At the r2SCAN with HSE06's shift level, 62In₂O₃·38Al₂O₃ glass (remark: a learned potential made the glass) shows a refractive index at 633 nm of 1.944.
At the r2SCAN with HSE06's shift level, 71SnO₂·29ZnO glass (remark: a learned potential made the glass) shows a refractive index at 633 nm of 2.081.
According to r2SCAN with HSE06's shift, 80.2ZnO·19.8Ga₂O₃ glass (remark: a learned potential made the glass) has a refractive index at 633 nm of 1.992.
According to r2SCAN with HSE06's shift, 33.3Ga₂O₃·30.7SnO₂·24ZnO·12ZrO₂ glass (remark: a learned potential made the glass) has a refractive index at 633 nm of 1.988.
At the r2SCAN with HSE06's shift level, 44.4In₂O₃·38.7SnO₂·16.9Ga₂O₃ glass (remark: a learned potential made the glass) shows a refractive index at 633 nm of 2.066.
According to r2SCAN with HSE06's shift, 71.8ZnO·25.6MgO·2.6In₂O₃ glass (remark: a learned potential made the glass) has a refractive index at 633 nm of 1.984.
At the r2SCAN with HSE06's shift level, Si₈B₉C₇₈N₅ glass (mass density 3.133 g cm⁻³) (remark: a learned potential made the glass; this method failed a lab check: refractive index) shows a refractive index at 633 nm of 2.889.